1. 4H-SiC (P63mc), Os on Si's site, 4H polytype, charge +1, spin 1/2, on the quasi-cubic site of Si, about Cs symmetry, nucleus: Si with 4 C at 1.87 to 1.90 Å, 3.14 Å from the atom with the most spin, mean of 2 alike: PBEsol on HSE06 geometries (remark: the isotropic part lacks core polarization) Fermi-contact hyperfine coupling a for silicon-29 -24.9 MHz, ²⁹Si anisotropic hyperfine parameter b (with A∥ = a + 2b) -3.47 MHz